We ran r2SCAN+U on the (01-1) surface of BaCr2(P2O7)2 (P-1) (ending in O (out of CrO) over Cr (out of CrO) and O) and found that its surface energy is 0.88 J/m². We ran r²SCAN on a rock-salt SrO(100) slab (Fm$\bar{3}$m, No. 225) (SrO termination above SrO) and found that its surface energy is 0.62 J/m². When a Pd(SO$_4$)$_2$(110) slab (C2/m, No. 12) (O termination above O and S) is calculated with r2SCAN+rVV10, the surface energy is 0.11 J/m². We ran r²SCAN on the (0001) surface of alpha-Zr (P63/mmc) (ending in Zr over Zr) and found that its surface energy is 1.76 J/m². In the lab, Zr (α (hcp), P63/mmc) shows a mean surface energy of 1.9 J/m². We ran r²SCAN on a ZnO(100) slab (F$\bar{4}$3m, No. 216) (a half-occupied layer of Zn termination above O) and found that its surface energy is 1.82 J/m². We ran r²SCAN on a CaIr$_2$Ge$_2$(101) slab (I4/mmm, No. 139) (Ge termination above Ir) and found that its surface energy is 1.59 J/m². When an alpha-Ca(BH$_4$)$_2$(001) slab (Fddd, No. 70) (2 H termination above BH$_2$) is calculated with r²SCAN, the surface energy is 0.21 J/m². We ran r²SCAN on a CuZnF$_4$(110) slab (C2/c, No. 15) (F termination above a half-occupied layer of Cu and F) and found that its surface energy is 0.54 J/m².